4H-SiC, defect pair of a carbon vacancy and a substitutional vanadium impurity at the silicon site, 4H polytype, charge -2, spin 1/2, on the hexagonal site of C and the quasi-cubic site of Si, about Cs symmetry, nucleus: V with 3 C at 2.12 to 2.26 Å and 3 Si at 2.49 to 2.59 Å, part of the defect and with the most spin
functional: DD-PBE0 on HSE06 geometries
net spin on the atom (in its Voronoi cell): 1.096 electrons

HfSiO4 (#141), vacancy–silicon complex (V_Hf–Si_Hf), charge -1, spin 1/2, about C1 symmetry, nucleus: Hf with 8 O at 1.98 to 2.36 Å, 2.36 Å from the atom with the most spin
functional: DD-PBE0 on HSE06 geometries
net spin on the atom (in its Voronoi cell): -0.008 electrons

alpha-Al2O3 (R-3c), Au on Al's site, charge -1, spin 1/2, about C1 symmetry, nucleus: O with 3 Al at 1.81 to 1.93 Å and 1 Au at 2.05 Å, 2.05 Å from the atom with the most spin
functional: r2SCAN on HSE06 geometries
net spin on the atom (in its Voronoi cell): 0.114 electrons

diamond cubic Si (#227), sulfur–arsenic complex (S_Si–As_Si), charge 0, spin 1/2, about Cs symmetry, nucleus: Si with 4 Si at 2.35 to 2.37 Å, 3.75 Å from the atom with the most spin, mean of 2 alike
functional: r2SCAN on HSE06 geometries
remark: the cell is far too small for this state
net spin on the atom (in its Voronoi cell): 0.014 electrons

HfO2 (#29), vacancy–carbon complex (V_O–C_O), charge +3, spin 1/2, on the O site with 3 Hf at a mean 2.10 Å and the O site with 4 Hf at a mean 2.18 Å, about C1 symmetry, nucleus: Hf with 6 O at 2.02 to 2.18 Å, 2.99 Å from the atom with the most spin
functional: DD-PBE0 on HSE06 geometries
remark: the electron may be partly the host's own
net spin on the atom (in its Voronoi cell): 0.031 electrons

beta-Si3N4 (#176), substitutional vanadium impurity at the silicon site, charge -2, spin 3/2, about Cs symmetry, nucleus: Si with 4 N at 1.63 to 1.76 Å, 2.95 Å from the atom with the most spin, mean of 2 alike
functional: DD-PBE0 on HSE06 geometries
net spin on the atom (in its Voronoi cell): 0.039 electrons

β-Ga2O3 (#12), tin–lithium complex (Sn_Ga–Li_Ga), charge +1, spin 1, on the Ga site with 4 O at a mean 1.84 Å and the Ga site with 6 O at a mean 2.00 Å, about Cs symmetry, nucleus: Sn with 6 O at 2.01 to 2.12 Å, part of the defect, 4.49 Å from the atom with the most spin
functional: DD-PBE0 on HSE06 geometries
net spin on the atom (in its Voronoi cell): 0.000 electrons

zinc blende InP, substitutional gallium impurity at the phosphorus site (Ga_P), charge 0, spin 1, about C3v symmetry, nucleus: In with 4 P at 2.56 Å, 6.46 Å from the atom with the most spin, mean of 6 alike
functional: DD-PBE0 on HSE06 geometries
remark: the ground state is unsure
net spin on the atom (in its Voronoi cell): 0.013 electrons

InGaZnO4 (#10), vacancy–zinc complex (V_O–Zn_Ga), Ga and Zn ordered in rows, charge 0, spin 1/2, on the O site with 2 Ga and 2 Zn at a mean 1.99 Å, about Cs symmetry, nucleus: O with 2 Ga at 1.87 to 1.95 Å and 2 Zn at 2.05 to 2.21 Å, 2.21 Å from the atom with the most spin, mean of 2 alike
functional: r2SCAN on HSE06 geometries
remark: this charge is never the stable one
net spin on the atom (in its Voronoi cell): 0.042 electrons

C (#227), vacancy–tin complex (V_C–Sn_C), charge -1, spin 1/2, about C2h symmetry, nucleus: Sn with 6 C at 2.08 to 2.09 Å, part of the defect, 2.09 Å from the atom with the most spin
functional: r2SCAN on HSE06 geometries
net spin on the atom (in its Voronoi cell): 0.005 electrons

ordered Hf0.5Zr0.5O2 (#7), lanthanum–fluorine complex (La_Zr–F_O), polar orthorhombic phase, Hf and Zr in alternate (001) planes, charge +1, spin 1/2, on the O site with 2 Hf and 1 Zr at a mean 2.11 Å, about C1 symmetry, nucleus: Hf with 7 O at 2.02 to 2.27 Å, 4.02 Å from the atom with the most spin
functional: PBEsol on HSE06 geometries
remark: a lower, rearranged state exists
net spin on the atom (in its Voronoi cell): 0.008 electrons

zinc blende Si0.5Ge0.5 (#216), manganese interstitial (Mn_i), an ordered alloy, charge +1, spin 2, about C3v symmetry, nucleus: Ge with 4 Si at 2.39 to 2.40 Å, 4.9 Å from the atom with the most spin, mean of 3 alike
functional: DD-PBE0 on HSE06 geometries
net spin on the atom (in its Voronoi cell): 0.018 electrons

wurtzite GaN, zinc–zinc complex (Zn_Ga–Zn_Ga), charge 0, spin 1, about Cs symmetry, nucleus: Ga with 4 N at 1.93 to 1.95 Å, 1.93 Å from the atom with the most spin
functional: r2SCAN on HSE06 geometries
remark: probably depends on the cell's size
net spin on the atom (in its Voronoi cell): -0.005 electrons

A-La2O3, substitutional chromium impurity at the lanthanum site (Cr_La), charge +1, spin 1, about C3v symmetry, nucleus: Cr with 4 O at 1.77 to 1.82 Å, part of the defect and with the most spin
functional: PBEsol on HSE06 geometries
net spin on the atom (in its Voronoi cell): 1.766 electrons

zircon (ZrSiO4), yttrium–nitrogen complex (Y_Zr–N_O), charge 0, spin 1, about Cs symmetry, nucleus: Si with 3 O at 1.58 to 1.60 Å and 1 N at 1.78 Å, 1.78 Å from the atom with the most spin
functional: PBEsol on HSE06 geometries
net spin on the atom (in its Voronoi cell): 0.002 electrons

monoclinic ZrO2 (#14), titanium–silicon complex (Ti_Zr–Si_Zr), charge +1, spin 1/2, about C1 symmetry, nucleus: Ti with 6 O at 1.81 to 2.29 Å, part of the defect, 4.85 Å from the atom with the most spin
functional: hybrid DFT (HSE06)
remark: a lower, rearranged state exists
net spin on the atom (in its Voronoi cell): 0.000 electrons

diamond-cubic Ge (Fd-3m), Cu on Ge's site, at the measured lattice, charge 0, spin 1/2, about Cs symmetry, nucleus: Cu with 4 Ge at 2.30 to 2.38 Å, part of the defect and with the most spin
functional: hybrid DFT (HSE06)
remark: probably depends on the cell's size; sensitive to the k-mesh
net spin on the atom (in its Voronoi cell): 0.139 electrons
net s spin on the atom (in its PAW sphere): -0.001 electrons
net p spin on the atom (in its PAW sphere): 0.025 electrons
net d spin on the atom (in its PAW sphere): 0.047 electrons

wurtzite AlN, vacancy–beryllium complex (V_N–Be_Al), charge -1, spin 1/2, about Cs symmetry, nucleus: N with 4 Al at 1.86 to 1.94 Å, 4.78 Å from the atom with the most spin, mean of 2 alike
functional: r2SCAN on HSE06 geometries
net spin on the atom (in its Voronoi cell): 0.052 electrons

C-type Y2O3, hafnium–fluorine complex (Hf_Y–F_O), charge -1, spin 1/2, on the Y site with 6 O at a mean 2.28 Å, about C1 symmetry, nucleus: Y with 5 O at 2.22 to 2.36 Å and 1 F at 2.32 Å, with the most spin
functional: PBEsol on HSE06 geometries
net spin on the atom (in its Voronoi cell): 0.193 electrons

zinc blende GaAs (#216), hydrogen–tin complex (H_i–Sn_Ga), charge +1, spin 1/2, about C3v symmetry, nucleus: Sn with 4 As at 2.60 to 2.95 Å, part of the defect and with the most spin
functional: r2SCAN on HSE06 geometries
remark: this charge is never the stable one
net spin on the atom (in its Voronoi cell): 0.310 electrons

α-quartz SiO2 (P3221), Sn on Si's site next to Sn on Si's site, charge -1, spin 1/2, about C1 symmetry, nucleus: Sn with 4 O at 1.93 to 1.97 Å, part of the defect, 1.97 Å from the atom with the most spin
functional: DD-PBE0 on HSE06 geometries
remark: a lower, rearranged state exists
net spin on the atom (in its Voronoi cell): 0.140 electrons

rutile SnO2 (P42/mnm), Ru on Sn's site, charge 0, spin 1, about D2h symmetry, nucleus: Sn with 6 O at 2.06 to 2.07 Å, 3.7 Å from the atom with the most spin, mean of 4 alike
functional: PBEsol on HSE06 geometries
net spin on the atom (in its Voronoi cell): 0.001 electrons